First-principles data

With DFT (r2SCAN), we obtain for rhombohedral Mg3Nb2 (space group R-3m, rhombohedral) a density of states N(E) averaged over approximately E_F ± 0.2 eV of 0.729 states/eV per atom.
Calculations on La3CuAl3Ge2 (space group P-62m) with DFT-PBEsol yield a density of states N(E) averaged over approximately E_F ± 0.2 eV of 0.533 states/eV per atom, a G_H of 38.53 GPa, an aggregate Young's modulus Y (VRH) of 98.79 GPa, a C11 of 99.39 GPa, a C12 of 58.51 GPa and a C13 of 57.69 GPa.
Calculations on orthorhombic Mo5Pt3 (space group Cmmm, orthorhombic) with optB88-vdW yield a density of states N(E) averaged over approximately E_F ± 0.2 eV of 0.778 states/eV per atom.
With hybrid DFT (HSE06), we obtain for tetragonal Mo2Ta3V (space group P4/mmm, tetragonal) a density of states N(E) averaged over approximately E_F ± 0.2 eV of 0.837 states/eV per atom.